Simulation summary

According to LDA, Nb4CrFeB4 in P4/m has a calculated band gap of 0.00 eV. According to HSE06, Zr4PdAu in P4/mmm has a calculated band gap of 0.00 eV. At the HSE06 level, the (10-10) Sc4AgCu2Ga surface in R-3m (4.0 Å thin film) shows a calculated band gap of 0.00 eV. According to PBEsol, NdRu2CP in Cmcm has a calculated band gap of 0.00 eV. At the HSE06 level, K3GaH6 in Fm-3m shows a calculated band gap of 2.66 eV. According to PBEsol, GaB3N3P in P3m1 has a calculated band gap of 0.42 eV. According to PBEsol, ZnHfO3 in R3c has a calculated band gap of 3.54 eV. At the r2SCAN level, Au4Si in C2221 shows a calculated band gap of 0.00 eV. According to HSE06, CdSnGe2O6 in C2/c has a calculated band gap of 2.11 eV. At the r2SCAN level, the (11-20) surface of Nb3TiC2Ge2 in P3m1 (6.3 Å film) shows a calculated band gap of 0.00 eV. At the HSE06 level, the (11-20) Ta3TiC2Sn2 surface in P3m1 (8.0 Å thin film) shows a calculated band gap of 0.00 eV. According to HISS, BaPb2 in Pnma has a calculated band gap of 0.20 eV. At the HSE06 level, the (001) CrNiP surface in Pnma (10.0 Å thin film) (remark: not the ground state) shows a calculated band gap of 0.00 eV. According to HISS, a slab model of the (11-20) surface of HfAgZn (thickness ≈ 9 Å, In substituted for the outermost Ag) has a calculated band gap of 0.00 eV. According to HSE12s, the (110) Hf2Pt3Pd surface in P4mm (9.7 Å thin film) has a calculated band gap of 0.00 eV. At the LDA level, the (001) SnHgS2 surface in P-1 (9.2 Å thin film) shows a calculated band gap of 0.31 eV. According to HSE12s, the (100) Zn4O3S surface in I-42m (9.6 Å thin film) has a calculated band gap of 1.14 eV. At the HSE06 level, the (101) RuNi4Al5 surface in P4/m (10.7 Å thin film) shows a calculated band gap of 0.00 eV. At the PBEsol+DMFT level, a slab model of the (100) surface of Sc4TiAs5 (thickness ≈ 8 Å, indexed as {310} in the underlying cubic cell, Lu substituted for the outermost Sc) shows a calculated band gap of 0.00 eV. According to r2SCAN, the (101) ZrNb4Mn5 surface in P4/mmm (9.0 Å thin film) has a calculated band gap of 0.00 eV. At the r2SCAN+SOC level, the (110) Ru3RhAl4 surface in P4/mmm (6.3 Å thin film) shows a calculated band gap of 0.00 eV. According to HSE06, the (100) Zr6MoRh surface in I4/mmm (4.6 Å thin film) has a calculated band gap of 0.00 eV. According to TASK, a 2D sheet of GaAlS3 in Cmc2_1 (1 ML) has a calculated band gap of 4.13 eV. According to TASK, a slab model of the (10-10) surface of HfRhAs (~11 Å thick, indexed on the ordered crystal's axes, outermost Hf replaced by Zr) has a calculated band gap of 0.00 eV.